Crystal, Space group, System, Theory, Remark, Substitution energy E_sub [eV]
D019 AlTi₃, -, "rhodium dopant on an aluminum site (RhAl), 1 of 6 replaced", PET-OMat-S (machine-learned potential), -, 0.24
monoclinic Cu₂Li₂TeO₆, C2/m, "mercury dopant on a lithium site (HgLi), 1 of 8 replaced", optB86b-vdW, doubtful: it includes the strain energy of another functional's geometry, 4.45
Ti2Pd3Ag, P4mm, "Pt substituting for Ag, 1 in 4", GGA-PBEsol, -, -1.33
LiNbO2, R3m, "Ti substituting for Nb, 1 in 13", DFT-LDA, doubtful: it includes the strain energy of another functional's geometry, -0.55
Mn4As6S3, R3m, "P substituting for As (site 2 of 4), 1 in 12", AM05, doubtful: it includes the strain energy of another functional's geometry, -0.38
tetragonal ordered BiOCl₀.₅Br₀.₅, P4mm, "lead dopant on a bismuth site (PbBi) (site 2 of 2), 1 of 8 replaced", AM05, doubtful: it includes the strain energy of another functional's geometry, 1.25
trigonal Hf₂S, P3̄m1, "tungsten dopant on a hafnium site (WHf), 1 of 18 replaced", TM, doubtful: it includes the strain energy of another functional's geometry, 2.72
Sr2Pt3AuSi4, P-4m2, "Li substituting for Au, 1 in 4", N12, -, 0.30